Simulation summary

Ti segregated at the Σ5 (310)[001] symmetric tilt grain boundary in bcc W, one segregated atom for every 0.79 nm² of boundary | RPBE (remark: the same calculation in r2SCAN missed its lab check) | min E$_{seg}$ vs. substitutional solute in bulk W (E$_{seg}$ < 0: segregation favored): 0.13 eV